Computed values

crystal	case	method	remark	ΔE_seg of the lowest-energy segregation site vs. the most stable bulk Rh site (negative = favourable) [eV]
Cl segregated at the fcc Rh Σ5 (310)[001] symmetric tilt GB	GB solute coverage = 1.09 atoms nm⁻²	DFT (PBEsol)	the same calculation in r2SCAN missed its lab check	-1.55